- TlPd6V [Fm-3m]: r2SCAN density ρ 11.85 g/cm3, energy relative to competing phases 80 meV per atom, cohesive energy (E_coh) 4.12 eV/atom, density of states at the Fermi level 0.79 per eV per atom